Calculated properties

With LAK on r²SCAN geometries, we obtain for an O atom (bonded to 1 In and 2 Ga; 3.58 Å from the defect) at an O vacancy holding one H (charge -1; as H on metal; the missing O was bonded to 3 In; nearest metals In at 1.7 Å, In at 1.9 Å, In at 2.4 Å, Ga at 3.4 Å and In at 3.4 Å) in a-In-Ga-O (cation ratio In:Ga = 1:1) (remark: such values missed their lab check; a learned potential made the glass; metals trap two of the electrons, and in HSE06 such forms are almost never as stable as charge +1) a nuclear quadrupole coupling constant C_Q of ¹⁷O of -4.24 MHz.
With HSE06 on r²SCAN geometries, we obtain for an O atom (bonded to 3 Ga; 2.32 Å from the defect) at an O vacancy holding two H (charge 0; as two H on metals; the missing O was bonded to 3 Ga; nearest metals Ga at 1.7 Å, Ga at 1.9 Å, Ga at 2.1 Å, Ga at 2.9 Å and Ga at 3.2 Å) in amorphous Ga₂O₃ (remark: such values missed their lab check; a learned potential made the glass) a nuclear quadrupole coupling constant C_Q of ¹⁷O of 5.79 MHz.